According to B2GP-PLYP-D3(BJ)//ωB97X-D3(BJ), gaseous Fe(OAc)3⁺ (triplet, cation of: tris(acetato)iron) (remark: the quintet is spin-contaminated, so the true gap may differ much; spin-contaminated) has a quintet-state electronic energy with respect to the triplet state of 0.71 eV.